Al vacancy near the interface of Si3N4 on polar Al0.25Ga0.75N surfaces, 5.8 Å into the Al0.25Ga0.75N from interface 1, the metal face, (0001), of Al0.25Ga0.75N against Si3N4, at a site bonded to 4 N
functional: TASK
remark: one site in one model; one charge is only metastable; the defect moves or rebonds away from this site; the same calculation in HSE06 missed its lab check
+4/+3 CTL relative to the Al0.25Ga0.75N VBM: -0.07 eV
+1/0 CTL relative to the Al0.25Ga0.75N VBM: -0.18 eV

O vacancy near the interface of SiO2 on polar Al0.25Ga0.75N surfaces, 2.7 Å into the amorphous SiO2 from interface 2, the N face, (000-1), of Al0.25Ga0.75N against SiO2, at a site bonded to 2 Si
functional: TASK
remark: one site in one model; one charge is only metastable; includes a wider rearrangement of the stack; not converged with the cell's size; the same calculation in HSE06 missed its lab check
+2/+1 CTL relative to the Al0.25Ga0.75N VBM: 3.90 eV